Formula  System  Method  Remark  Mean effective coordination number of Gd  Mean bond length of Gd [Å]  Mean Bader charge of Gd [e]  Shortest distance from Gd to Gd [Å]  Shortest distance from Gd to O vacancy [Å]  Mean change in the bond vectors far from the dopants [Å]
slab model of the monoclinic ZrO2 (-111) surface (P21/c, free-standing, 6 cation layers)  clean surfaces, 2 Gd substituting for Zr and 1 O vacancy per 44 Å² cell, dopants in the central layers  r2SCAN+rVV10  not checked against measurements  6.55  2.298  2.12  3.61  1.93  0.07